Within r2SCAN, PtZn2 [No. 63] is found to have an optical reflectivity R at 450 nm of 53 %, an optical reflectivity R at 550 nm of 60 %, an optical reflectivity R at 633 nm of 64 % and an optical reflectivity R at 650 nm of 64 %.

Y3SbTe2 [No. 164] was studied in r²SCAN+rVV10, where its optical reflectivity R at 450 nm equals 28 %, its optical reflectivity R at 550 nm equals 25 %, its optical reflectivity R at 633 nm equals 19 % and its optical reflectivity R at 650 nm equals 18 %.

Within r2SCAN, BaSrSn6 [No. 187] is found to have an optical reflectivity R at 450 nm of 63 %, an optical reflectivity R at 550 nm of 61 %, an optical reflectivity R at 633 nm of 64 % and an optical reflectivity R at 650 nm of 64 %.

Mg2Pt9Sb [No. 123] was studied in r2SCAN, where its optical reflectivity R at 450 nm equals 60 %, its optical reflectivity R at 550 nm equals 64 %, its optical reflectivity R at 633 nm equals 64 % and its optical reflectivity R at 650 nm equals 62 %.

W2BeB [Amm2] was studied in r2SCAN, where its optical reflectivity R at 450 nm equals 47 %, its optical reflectivity R at 550 nm equals 46 %, its optical reflectivity R at 633 nm equals 50 % and its optical reflectivity R at 650 nm equals 53 %.

Zr2GaSb3 [No. 115] was studied in r2SCAN, where its optical reflectivity R at 450 nm equals 50 %, its optical reflectivity R at 550 nm equals 45 %, its optical reflectivity R at 633 nm equals 44 % and its optical reflectivity R at 650 nm equals 44 %.

In3Ga12Al [P4/mmm] was studied in r2SCAN, where its optical reflectivity R at 450 nm equals 90 %, its optical reflectivity R at 550 nm equals 90 %, its optical reflectivity R at 633 nm equals 89 % and its optical reflectivity R at 650 nm equals 89 %.

Within r2SCAN, LaY2Cu2 [No. 127] is found to have an optical reflectivity R at 450 nm of 50 %, an optical reflectivity R at 550 nm of 64 %, an optical reflectivity R at 633 nm of 67 % and an optical reflectivity R at 650 nm of 69 %.

Sr3La3ScTe8 [No. 166] was studied in r²SCAN+rVV10, where its optical reflectivity R at 450 nm equals 31 %, its optical reflectivity R at 550 nm equals 22 %, its optical reflectivity R at 633 nm equals 17 % and its optical reflectivity R at 650 nm equals 16 %.

Mg4Pd5Au4 [No. 87] was studied in r2SCAN, where its optical reflectivity R at 450 nm equals 55 %, its optical reflectivity R at 550 nm equals 61 %, its optical reflectivity R at 633 nm equals 66 % and its optical reflectivity R at 650 nm equals 67 %.

Within r²SCAN+rVV10, AuSnSe [No. 62] is found to have an optical reflectivity R at 450 nm of 51 %, an optical reflectivity R at 550 nm of 50 %, an optical reflectivity R at 633 nm of 53 % and an optical reflectivity R at 650 nm of 53 %.

HoZn3 [No. 62] was studied in r2SCAN, where its optical reflectivity R at 450 nm equals 55 %, its optical reflectivity R at 550 nm equals 54 %, its optical reflectivity R at 633 nm equals 56 % and its optical reflectivity R at 650 nm equals 57 %.

Au5Zn4Bi [P4/mmm] was studied in r2SCAN, where its optical reflectivity R at 450 nm equals 77 %, its optical reflectivity R at 550 nm equals 76 %, its optical reflectivity R at 633 nm equals 76 % and its optical reflectivity R at 650 nm equals 75 %.

HfZr2InC [No. 123] was studied in r2SCAN, where its optical reflectivity R at 450 nm equals 60 %, its optical reflectivity R at 550 nm equals 48 %, its optical reflectivity R at 633 nm equals 44 % and its optical reflectivity R at 650 nm equals 44 %.

Zr2Ag2GeSiAs2 [No. 115] was studied in r2SCAN, where its optical reflectivity R at 450 nm equals 46 %, its optical reflectivity R at 550 nm equals 48 %, its optical reflectivity R at 633 nm equals 49 % and its optical reflectivity R at 650 nm equals 49 %.

Within r2SCAN, Zr5Pb3Si [No. 193] is found to have an optical reflectivity R at 450 nm of 45 %, an optical reflectivity R at 550 nm of 50 %, an optical reflectivity R at 633 nm of 53 % and an optical reflectivity R at 650 nm of 54 %.

Sc6Zn2CN [No. 225] was studied in r2SCAN, where its optical reflectivity R at 450 nm equals 53 %, its optical reflectivity R at 550 nm equals 50 %, its optical reflectivity R at 633 nm equals 47 % and its optical reflectivity R at 650 nm equals 45 %.

Mg2AgZnGa [No. 11] was studied in r2SCAN, where its optical reflectivity R at 450 nm equals 75 %, its optical reflectivity R at 550 nm equals 72 %, its optical reflectivity R at 633 nm equals 71 % and its optical reflectivity R at 650 nm equals 71 %.

Within r2SCAN, DyNiGa4 [No. 63] is found to have an optical reflectivity R at 450 nm of 60 %, an optical reflectivity R at 550 nm of 59 %, an optical reflectivity R at 633 nm of 61 % and an optical reflectivity R at 650 nm of 61 %.

NbFeRh6 [No. 123] was studied in r2SCAN, where its optical reflectivity R at 450 nm equals 69 %, its optical reflectivity R at 550 nm equals 68 %, its optical reflectivity R at 633 nm equals 68 % and its optical reflectivity R at 650 nm equals 68 %.

Mn2Cu4InSn [No. 166] was studied in r2SCAN, where its optical reflectivity R at 450 nm equals 46 %, its optical reflectivity R at 550 nm equals 47 %, its optical reflectivity R at 633 nm equals 50 % and its optical reflectivity R at 650 nm equals 51 %.

Pd5Ga6 [No. 71] was studied in r2SCAN, where its optical reflectivity R at 450 nm equals 52 %, its optical reflectivity R at 550 nm equals 58 %, its optical reflectivity R at 633 nm equals 62 % and its optical reflectivity R at 650 nm equals 64 %.

Within r2SCAN, La3Pd3Zn8 [No. 71] is found to have an optical reflectivity R at 450 nm of 55 %, an optical reflectivity R at 550 nm of 59 %, an optical reflectivity R at 633 nm of 58 % and an optical reflectivity R at 650 nm of 59 %.

Within r2SCAN, Sc12Cu6Ga [No. 204] is found to have an optical reflectivity R at 450 nm of 51 %, an optical reflectivity R at 550 nm of 58 %, an optical reflectivity R at 633 nm of 60 % and an optical reflectivity R at 650 nm of 61 %.